Computed values

[SOGGA] Rh5Pt2 in I4/mmm: theoretical band gap = 0.00 eV
[HSE06] BaLaCuS3 in Cmcm: theoretical band gap = 2.30 eV
[PBEsol] TiGa in I4_1/amd, (001) face, d_slab = 9.6 Å: theoretical band gap = 0.00 eV
[HSE06] Ni2AlP in P2_1/c: theoretical band gap = 0.00 eV